Computed values

crystal & case & functional & adsorbate-modified work function [eV] \\
\hline
bare Cu(111) & intact adsorbed Mo(NtBu)2(NMe2)2, coverage 0.67 per nm² & r2SCAN on r2SCAN+rVV10 geometries & 3.19 \\